Calculated properties

| compound | space group | case | functional | result |
|---|---|---|---|---|
| InGaAl2O6 | R3m | Mg substituting for Ga, 1 in 4 | PET-OMat-S+D3(BJ) (machine-learned potential) | substitutional energy -0.4 eV |
| monoclinic Mg3MoN4 | C2/m, no. 12 | (001) slab, 12.1 Å film | DFT-PBEsol | theoretical energy band gap 1.8 eV |
| orthorhombic ordered MoS1.5Te0.5 | Pmm2, no. 25 | In_Mo defect (site 4 of 4), 1 in 8 | rVV10 | theoretical max. energy gap near EF 0.436 eV; theoretical HOMO-LUMO gap 0.000 eV |
| orthorhombic MgV5Ru6 | Immm, no. 71 | (001) slab, 18.9 Å film | DFT-HSE06 | electron work function 4.9 eV |
| ScZr2Zn6 | - | (10-10) surface slab, about 13 Å thick ({11-20} on the underlying hexagonal axes) | HISS | theoretical energy band gap 0.0 eV |
| hexagonal Hf6AlAs2 | P-62m, no. 189 | - | rev-vdW-DF2 | electronic DOS in a window of about ±0.2 eV centered on the Fermi energy 0.282 states/eV per atom |
| TlCO2H | - | (001) surface slab, about 9 Å thick | MS0 | CBM depth below vacuum 3.1 eV |
| tetragonal HfNi2Si2 | I4/mmm, no. 139 | (100) slab, 7.4 Å film | PET-OMat-S (machine-learned potential) | surface energy γ 2.1 J/m^2 |